When Mn2Pd3Al [P4mm] (spins ferromagnetic) is calculated with MS-PBEl, the computed bandgap is 0.00 eV.